Calculated properties

- the reaction AlH(CH3)2Cl* → Al(CH3)2Cl* + H* on Al/Ir-terminated IrAl(110): harmonic transition-state theory on optB88-vdW//rev-vdW-DF2 (remark: the same calculation in rev-vdW-DF2 missed its lab check on barriers) base-10 logarithm of the per-site reverse rate constant in s⁻¹ at 300 °C and unit coverages 10.7
- polar o-phase of Hf₀.₅Zr₀.₅O₂ (Pca2₁), -1% biaxially strained (111) film, disorder represented by a single Hf₁₆Zr₁₆O₆₄ SQS, concerted polarization flip via Pbcm as the oxygens pass between cations from one side of their plane to the other: r2SCAN+rVV10 (remark: this method missed its lab check; real films switch at far lower fields) intrinsic coercive field for forward switching, from the steepest slope of the energy path 15.3 MV/cm, backward intrinsic coercive field (maximum-slope estimate from the switching path) 15.4 MV/cm
- cyclo[CH2CH2CH2CH2CH2CH2] adsorbed on Rh(111): optB88-vdW//rev-vdW-DF2 (remark: the same calculation in rev-vdW-DF2 missed its lab check on binding energies) harmonic Gibbs free energy of adsorption at 10 Pa and 200 °C 0.24 eV, harmonic Gibbs free energy of adsorption at 10 Pa and 300 °C 0.46 eV, harmonic Gibbs free energy of adsorption at 10 Pa and 400 °C 0.69 eV
- gas-phase reaction As(OEt)3 + NH3 → As(NH2)(OEt)2 + EtOH: transition-state theory on ωB97M-V//PBE0-D3(BJ) (remark: not checked against measurements; the barrier from the reactants' complex may be much higher) log10 of the pseudo-first-order rate coefficient (s⁻¹) at 200 °C under 100 Pa of the co-reactant -8.7, log10 of the pseudo-first-order rate coefficient (s⁻¹) at 300 °C under 100 Pa of the co-reactant -6.8, log10 of the pseudo-first-order rate coefficient (s⁻¹) at 400 °C under 100 Pa of the co-reactant -5.5
- amorphous Al2O3 on amorphous InGa3Zn2O8, Zn atom (bonded to 4 O at 1.89 to 2.19 Å; 2.9 Å from the defect's centre; 0.4 Å into the amorphous InGa3Zn2O8 from the interface) at an O vacancy with added 2 H (charge +4; 1.1 Å into the amorphous Al2O3 from the interface) in a stack: HSE06 hybrid DFT (remark: one small model of the interface; includes a wider rearrangement of the stack; atoms move off their sites; the passivant doesn't stay bonded at the defect) IAO atomic charge of zinc in the electronic ground state 1.54 e
- Pd5AgP (space group P4/mmm): RPBE + Boltzmann transport (remark: the same calculation in r2SCAN missed its lab check) electron mean free path λ along a at 295 K, from the ρλ product and the phonon-limited resistivity 12.7 nm, λ_c at 295 K, electron mean free path from (ρλ)_c/ρ_ph,c 10.5 nm, current-weighted electron mean free path along the a axis at 295 K 13.8 nm, current-weighted electron mean free path along the c axis at 295 K 11.6 nm
- the gas-phase protolysis NbBr5 + HCl → NbBr4Cl + HBr: transition-state theory with Eckart tunneling on r2SCAN-D4//ωB97X-D3(BJ) (remark: the same calculation in ωB97M-V missed its lab check on rates) log10 of the high-pressure-limit rate constant (cm³ molecule⁻¹ s⁻¹) at 100 °C -14.8, log10 of the high-pressure-limit rate constant (cm³ molecule⁻¹ s⁻¹) at 200 °C -14.5, log10 of the high-pressure-limit rate constant (cm³ molecule⁻¹ s⁻¹) at 300 °C -14.2, log10 of the high-pressure-limit rate constant (cm³ molecule⁻¹ s⁻¹) at 400 °C -14.0
- (110) surface of molybdenum with a 2×1 superstructure of oxygen in threefold hollows at half-monolayer coverage, surface Mo atom (bonded to O and 10 Mo, and to Cl of the adsorbate; 1.1 Å below the adsorbate-free surface's top heavy atom) beside reacted HCl (split into Cl (on Mo) and H (on Mo)), surface coverage 0.89 nm⁻²: RPBE ΔSCF on r2SCAN+rVV10 geometries (remark: other products may be lower) Mo 3d5/2 core-electron binding energy (CEBE) from E_F on a scale anchored to one measured line 228.06 eV, molybdenum 3d5/2 core-electron binding energy shift (ΔCEBE) from the same level in the substrate 0.17 eV
- gaseous SiH2(NCMe), name: (acetonitrile)dihydridosilicon: binary-encounter-Bethe (BEB) theory on Hartree-Fock orbitals with an ωB97M-V threshold (remark: not checked against measurements) 8 eV total electron ionisation (EI) cross-section 0.333 Å², 10 eV total electron ionisation (EI) cross-section 1.27 Å², 12 eV total electron ionisation (EI) cross-section 2.18 Å², 15 eV total electron ionisation (EI) cross-section 3.46 Å², 20 eV total electron ionisation (EI) cross-section 5.65 Å², 30 eV total electron ionisation (EI) cross-section 8.69 Å²
- gaseous SiMe3(OMe), name: methoxytrimethylsilane: ωB97M-V without VV10//ωB97X-D3(BJ) permanent electric dipole moment 1.03 D
- ruthenium metal (space group P6₃/mmc, #194), unsupported 1.49-nm-thick nanosheet with (0001) faces, made, 7-atomic-layer-thick film: RPBE on rescaled r2SCAN geometries (remark: this method missed its lab check on elements' work functions) WF 4.81 eV
- Hf-alloyed anatase TiO₂ with 1 Hf on the Ti sublattice per 8 formula units, (001)-oriented film under 0% biaxial strain, space group P-42m, axes of the ideal anatase cell with a ≤ b: PBEsol on r2SCAN+rVV10 geometries (remark: this method missed its lab check) high-frequency dielectric constant along a 6.50, ε_∞ along b 6.50, high-frequency relative permittivity parallel to the c axis 5.91
- the reaction Al(acac)Cl2* → Al(acac)Cl* + Cl* on Al-terminated θ-CuAl2(001), acac: acetylacetonate: RPBE//rev-vdW-DF2 (remark: an adsorbate has partly split) E_a from the adsorbed reactant 0.22 eV
- Cl-passivated Si(111) (one Cl per top-layer Si), recoil ejection of Cl from the surface, primary knock-on atom Cl in the topmost position, 1 Cl–Si bond to the slab, directed along the normal toward vacuum, 1.15 nm² cell, 0 K: r2SCAN molecular dynamics (remark: this method missed its lab check on differences between elements' cohesive energies; from the kinematics of one elastic head-on hit from behind, so not a sputtering threshold) lowest helium ion kinetic energy that can impart the threshold recoil 13.3 eV, lowest neon ion kinetic energy that can impart the threshold recoil 5.25 eV, lowest argon ion kinetic energy that can impart the threshold recoil 4.87 eV, lowest krypton ion kinetic energy that can impart the threshold recoil 5.81 eV, lowest xenon ion kinetic energy that can impart the threshold recoil 7.25 eV, electron beam energy at the knock-on threshold 73.2 keV
- freestanding (110)-oriented tetragonal Hf₀.₅Zr₀.₅O₂ (P42/nmc) thin film with a thickness of 6 cation layers, clean slab, Hf and Zr on alternating planes, indexed to a 3.6 × 3.6 × 5.2 Å bulk cell: r2SCAN on r2SCAN+rVV10 geometries (remark: not checked against measurements) parent bulk phase energy with the monoclinic (P21/c) bulk set to zero 114.1 meV per cation
- a-HfO₂ on a-In₂O₃, O atom (bonded to 3 In at 2.03 to 2.10 Å; 1.6 Å into the amorphous In2O3 from the interface) in a stack: r2SCAN ΔSCF on HSE06 geometries (remark: atoms' shifts narrowly missed their lab check; one small model of the interface) oxygen 1s binding energy minus its average over the interior of the amorphous In₂O₃ layer -0.51 eV